{"formula": "NH2 adsorbed on Ru(10-15) precovered with 1.2 dmbd per nm²", "case": "1.69 nm² cell, dmbd: 2,3-dimethylbutadiene", "xc": "rev-vdW-DF2", "remark": "this method missed its lab check on clean surfaces", "formation energy with NH3(g) and H2(g) as reference states [eV]": -1.27}
{"formula": "V_O near the a-La2O3/a-SiO2 interface", "case": "3.3 Å deep in a-SiO2 from interface 1, bonded to 2 Si, for EF at the valence band edge of a-La2O3 and O2 molecules as the reservoir", "xc": "HISS", "remark": "one site in one model; not checked against measurements", "E^f (q = +2) [eV]": 4.17, "E^f (q = +1) [eV]": 5.64, "E^f (q = 0) [eV]": 6.43, "E^f (q = -1) [eV]": 11.25}
{"formula": "interstitial hydrogen near the interface between SiO2 and Si(110)", "case": "4.4 Å deep into amorphous SiO2 (interface 1), Q = +1 bonded to 1 O, Q = -1 bonded to 1 Si, Fermi level at the Si valence band maximum, with respect to H2 molecules", "xc": "HSE06", "remark": "one site in one model; its rebonding leaves an atom further out short of a bond; not checked against measurements", "E^f (q = -1) [eV]": 1.89}
{"formula": "Al(N(CH3)2)I adsorbed on Al/Cu-terminated θ-CuAl2(101)", "xc": "optB88-vdW//rev-vdW-DF2", "remark": "the same calculation in rev-vdW-DF2 missed its lab check", "formation energy E_f with respect to solid aluminum and gaseous CH4, NH3, HI and H2 [eV]": -1.13}
{"formula": "CHCHCHC adsorbed on the (110) facet of tetragonal-phase MoSi2 terminated by molybdenum and silicon", "xc": "optB88-vdW//rev-vdW-DF2", "remark": "the same calculation in rev-vdW-DF2 missed its lab check", "formation energy with CH4(g) and H2(g) as reference states [eV]": 3.85}
{"formula": "CH2 adsorbed on an Ir(111) slab already carrying 2.5 Me-amd per nm²", "case": "1.61 nm² cell, Me-amd: N,N'-dimethylacetamidinate", "xc": "optB88-vdW//rev-vdW-DF2", "remark": "the same calculation in rev-vdW-DF2 missed its lab check on clean surfaces", "formation energy with CH4(g) and H2(g) as reference states [eV]": 0.80}
{"formula": "atomic H adsorbed on Al-terminated RuAl(100) precovered with 11.2 H per nm²", "case": "slab cell with a surface area of 1.61 nm²", "xc": "RPBE//rev-vdW-DF2", "remark": "the same calculation in rev-vdW-DF2 missed its lab check on clean surfaces", "reaction energy of formation from gaseous H2 [eV]": -0.11}
{"formula": "an O vacancy near the interface of amorphous La2O3 on amorphous HfO2", "case": "1.2 Å into the amorphous La2O3 from interface 1, at a site bonded to 1 Hf + 3 La, Fermi level at the VBM of amorphous La2O3, against O2 molecules", "xc": "HSE06", "remark": "one site in one model; includes a wider rearrangement of the stack; not converged with the cell's size; a lower structure may be missing; not checked against measurements", "E^f (q = +2) [eV]": -0.45}
{"formula": "extra O atom at an interstitial site near the amorphous SiO2/amorphous InGaZnO4 interface", "case": "3.7 Å from interface 1 in a-InGaZnO4, bonded to 1 O for q = +2 and to 2 Ga + 1 In for q = -2, EF at the VBM of a-InGaZnO4, relative to O2 molecules", "xc": "r2SCAN", "remark": "one site in one model; includes a wider rearrangement of the stack; not converged with the cell's size; its depth differs with its charge; not checked against measurements", "E^f (q = +2) [eV]": 1.32, "E^f (q = -2) [eV]": 3.18}
{"formula": "CHOH adsorbed on Mo(321) precovered with 6.3 Br per nm²", "case": "1.11 nm² cell", "xc": "optB88-vdW//rev-vdW-DF2", "remark": "the same calculation in rev-vdW-DF2 missed its lab check on clean surfaces", "E_f [CH4(g)/H2O(g)/H2(g) reference] [eV]": 1.27, "ΔE_ads relative to the clean surface (positive = weaker adsorption) [eV]": 0.34}
{"formula": "Si_i near the SiO2/Si3N4 interface", "case": "2.4 Å into the amorphous Si3N4 from interface 1, bonded to 2 N + 1 O + 1 Si at charge +2, bonded to 2 N + 1 Si at charge -2, Fermi level at the VBM of amorphous Si3N4, against Si", "xc": "HISS", "remark": "one site in one model; includes a wider rearrangement of the stack; the defect moves or rebonds away from this site; its depth differs with its charge; not checked against measurements", "E^f (q = -1) [eV]": 5.68, "E^f (q = -2) [eV]": 9.61}
{"formula": "SiH3SiHSiH3 adsorbed on Si-terminated MnP-type RhSi(011) (axes b < a < c) precovered with 8.8 Cl per nm²", "case": "1.58 nm² cell", "xc": "r²SCAN+rVV10//rev-vdW-DF2", "remark": "the same calculation in rev-vdW-DF2 missed its lab check on clean surfaces; an adsorbed state may be short-lived", "formation energy with SiH4(g) and H2(g) as reference states [eV]": -1.76}
{"formula": "SiH3 adsorbed on Ru/Si-terminated CsCl-type RuSi(110) precovered with 8.2 Si per nm²", "case": "slab cell with a surface area of 0.97 nm²", "xc": "RPBE//rev-vdW-DF2", "remark": "the same calculation in rev-vdW-DF2 missed its lab check on clean surfaces; a pose with a barely broken bond is lower; an adsorbed state may be short-lived", "formation energy with SiH4(g) and H2(g) as reference states [eV]": -0.40, "ΔE_ads relative to the clean surface (positive = weaker adsorption) [eV]": 0.42}
{"formula": "As on Al's site near the interface of Al2O3 on cation-terminated In0.5Ga0.5As(001)", "case": "2.1 Å into the amorphous Al2O3 from interface 1, the upper cation-terminated (001) face of In0.5Ga0.5As against Al2O3, at a site bonded to 6 O, Fermi level at the VBM of In0.5Ga0.5As, against grey As and fcc Al", "xc": "HSE06", "remark": "one site in one model; includes a wider rearrangement of the stack; not converged with the cell's size; a hybrid's energy for a metal is a doubtful reference; not checked against measurements", "E^f (q = 0) [eV]": 5.62}
{"formula": "NiCl on the Ni/Si-terminated (111) surface of NiSi at an initial CH3 coverage of 5.2 nm⁻²", "case": "slab cell with a surface area of 1.16 nm²", "xc": "r²SCAN+rVV10//rev-vdW-DF2", "remark": "the same calculation in rev-vdW-DF2 missed its lab check on clean surfaces", "formation energy referenced to solid Ni and gas-phase HCl and H2 [eV]": -1.22, "ΔE_ads relative to the clean surface (positive = weaker adsorption) [eV]": 0.83}
{"formula": "Pt(111) with adsorbed CH3N(CH)CH", "xc": "rev-vdW-DF2", "remark": "this method missed its lab check", "E_f [CH4(g)/NH3(g)/H2(g) reference] [eV]": 2.67}